formula  system  method  remark  ⁷⁵As isotropic hyperfine coupling constant a_iso [MHz]  b(⁷⁵As) (anisotropic hf term, A∥ = a + 2b) [MHz]
zinc blende gallium arsenide  O replacing As next to Be replacing Ga, charge -1, spin 1/2, about Cs symmetry, nucleus: As with 4 Ga at 2.46 Å, 6.21 Å from the atom with the most spin, mean of 2 alike  PBEsol on HSE06 geometries  this charge is never the stable one; the isotropic part lacks core polarization; in a test radical the isotropic part was over 25% off the all-electron value  65.0  4.94